Simulation summary

## amorphous InGaZnO4 cooled from the melt at 3 K/ps, O vacancy holding one H (charge 0; as H on metal; the missing O was bonded to 2 In and 1 Zn; nearest metals In at 1.9 Å, In at 2.1 Å, Zn at 2.1 Å, Ga at 3.3 Å and Zn at 3.4 Å)
HSE06 on r2SCAN geometries results
remark: not checked against measurements; a learned potential made the glass; it may ionize in a larger cell; this form is never the stable one in HSE06
rms EPR linewidth ΔB_rms (whole pattern, In, Ga and H hyperfine structure): 426.0 mT
residual In, Ga and H hyperfine-induced ESR width without the dominant nucleus (SD of the full spectrum about its centre): 173.0 mT
spin participation ratio (as a fraction of a cell of about 170 atoms): 0.048

## amorphous indium gallium zinc oxide with an atomic ratio of In:Ga:Zn = 1:2:1, O vacancy with one H 3.8 Å away (charge 0; as H on metal; the missing O was bonded to 1 In and 2 Ga; the metals nearest to the vacant site are In at 1.5 Å, Ga at 1.8 Å, Zn at 2.3 Å, Ga at 2.8 Å and Zn at 3.7 Å)
HSE06 on r2SCAN geometries results
remark: not checked against measurements; a learned potential made the glass; this form is never the stable one in HSE06
rms EPR linewidth ΔB_rms (whole pattern, In, Ga and H hyperfine structure): 333.4 mT
residual In, Ga and H hyperfine-induced ESR width without the dominant nucleus (SD of the full spectrum about its centre): 19.1 mT
spin participation ratio (as a fraction of a cell of about 170 atoms): 0.044